{"formula": "Zn2HgMg3Te6", "sg": "P3m1, trigonal", "case": "Tl_Hg, 1/4 substitution", "xc": "HSE06", "remark": "doubtful", "theoretical largest Eg near the Fermi energy [eV]": 0.460, "net μ_spin per cell [Bohr magnetons]": 0.500, "largest single-site spin moment (m_max) [Bohr magnetons]": 0.100}
{"formula": "rutile SnO2", "sg": "P42/mnm", "case": "Cr substituting for Sn, 1 in 8", "xc": "r2SCAN", "net μ_spin per cell [Bohr magnetons]": 2, "largest single-site spin moment (m_max) [Bohr magnetons]": 1.870}
{"formula": "La5CoAu2", "sg": "Pbam", "case": "(100) surface, 9.0 Å film", "xc": "r2SCAN", "mean nearest-neighbour distance [angstrom]": 2.878, "extent of the slab's atomic coordinates along the surface normal [angstrom]": 7.194, "shortest interatomic distance [angstrom]": 2.659}
{"formula": "CdLiKO2", "sg": "C2/m, monoclinic", "xc": "SevenNet-l3i5 (machine-learned potential)", "enthalpy of formation [eV atom⁻¹]": -1.36}
{"formula": "Ti3CuAl2", "sg": "P2/m", "case": "(001) surface, 20.5 Å film", "xc": "vdW-DF3-opt2", "work function Φ [eV]": 4.44}
{"formula": "Sn4Pd2La3", "sg": "C2/m, monoclinic", "case": "(010) face, 7.0 Å thick film", "xc": "r2SCAN+SOC", "remark": "doubtful: it includes the strain energy of another functional's geometry", "γ_surf [J m-2]": 1.02}
{"formula": "CrVTi4N6", "sg": "C2/m, monoclinic", "case": "Va_Ti^× (site 2 of 2), 24-atom simulation cell, with respect to the elemental phases", "xc": "r2SCAN", "remark": "doubtful", "E_form [eV]": 3.25}
{"formula": "ZrSnBr6", "sg": "R-3, rhombohedral", "xc": "PBEsol", "remark": "without LO-TO splitting", "top zone-centre optical mode [1/cm]": 196}
{"formula": "In2Sr3P4", "sg": "Pnnm, orthorhombic", "case": "(001) face, 6.4 Å thick film", "xc": "r2SCAN", "γ_surf [J m-2]": 0.93}
{"formula": "Mg5SrSe6", "sg": "C2/m, monoclinic", "xc": "PET-OMAD-S+D3(BJ) (machine-learned potential)", "arithmetic mean of the Voigt and Reuss shear moduli [GPa]": 40.41, "isotropic Young's modulus in the Voigt–Reuss–Hill (VRH) scheme [GPa]": 99.83, "largest normal-mode wavenumber at the simulation cell's Brillouin-zone center [1/cm]": 321.0, "Poisson's ratio (Voigt–Reuss–Hill average)": 0.235, "longitudinal wave speed cL in a polycrystal [km/s]": 5.079, "S-wave velocity of the polycrystalline material [km/s]": 2.988}
{"formula": "Sn3PdBa", "sg": "I4mm, tetragonal", "case": "Pd_Sn^× (8-fold site), 25-site supercell", "xc": "r2SCAN", "average outward breathing displacement of the defect's nearest neighbours [angstrom]": 0.050, "largest host-atom relaxation distance [angstrom]": 0.195}
{"formula": "Hf3S4Te2", "sg": "P3m1, trigonal", "case": "Va_Hf^× (site 3 of 3), 36-site supercell", "xc": "r2SCAN", "remark": "doubtful: the cell, or its vacuum, may be too small for this result", "DOS near EF (about ±0.4 eV) [states/eV per atom]": 0.182}
{"formula": "2H-CuAlO2", "sg": "P63/mmc", "case": "Au substituting for Al, 1 in 8", "xc": "PBEsol+SOC", "remark": "doubtful", "net μ_spin per cell [Bohr magnetons]": 0.398, "largest single-site spin moment (m_max) [Bohr magnetons]": 0.156, "maximum absolute m_orb over all atomic sites [Bohr magnetons]": 0.042}
{"formula": "ZnY5", "sg": "P4/mmm, tetragonal", "case": "(101) face, 10.2 Å thick film", "xc": "PBEsol", "work function Φ [eV]": 3.06}
{"formula": "ordered Zr0.5Ti1.5V3Ir", "sg": "R3m, rhombohedral", "xc": "r2SCAN", "atomic volume [Å3/atom]": 15.3}
{"formula": "NbNiGe2", "sg": "P4/nmm, tetragonal", "case": "Va_Ge^× (4-fold site), 32-site supercell", "xc": "PBEsol", "average outward breathing displacement of the defect's nearest neighbours [angstrom]": -0.155, "largest host-atom relaxation distance [angstrom]": 0.157}
{"formula": "wadsleyite-type Zn2SiO4", "case": "Mn_Si, 1/4 substitution", "xc": "PBEsol+DMFT", "largest persistent d-electron local moment in the paramagnet [Bohr magnetons]": 2.959, "maximum short-time (τ = 0) d-shell moment [Bohr magnetons]": 3.168}
{"formula": "ordered TiBr2I0.5Cl0.5", "sg": "Pm, monoclinic", "xc": "rVV10", "remark": "doubtful: the cell and its end members may not have kept one structure", "mixing enthalpy with respect to Ama2 TiBr2I and Ama2 TiBr2Cl [meV per atom]": 0.204}
{"formula": "AuScO3", "sg": "Cmmm, orthorhombic", "case": "Va_Au^× (site 2 of 2), 30-site supercell", "xc": "r2SCAN0", "theoretical largest Eg near the Fermi energy [eV]": 3.331, "theoretical electronic gap between occupied and empty levels [eV]": 3.331, "net μ_spin per cell [Bohr magnetons]": 1, "largest single-site spin moment (m_max) [Bohr magnetons]": 0.588}
{"formula": "MgB2C2", "sg": "Pnnm", "case": "(001) surface, 8.3 Å film", "xc": "mBEEF", "remark": "doubtful: it includes the strain energy of another functional's geometry", "γ_surf [J m-2]": 2.55}
{"formula": "Hf2NbC3", "sg": "P-3m1", "case": "Ti substituting for Nb, 1 in 4", "xc": "BEEF-vdW", "substitution energy [eV]": -0.41}
{"formula": "PdPtSi", "sg": "Pnma, orthorhombic", "case": "Va_Si^×, 24-site supercell", "xc": "rMS-RPBEl", "DOS near EF (about ±0.4 eV) [states/eV per atom]": 0.343}
{"formula": "In7P2As2Sb3", "sg": "Cm, monoclinic", "xc": "HSE06", "theoretical electronic gap between occupied and empty levels [eV]": 0.000}
{"formula": "Ga3Mg", "sg": "Pm-3m, cubic", "xc": "r2SCAN", "atomic volume [Å3/atom]": 17.7}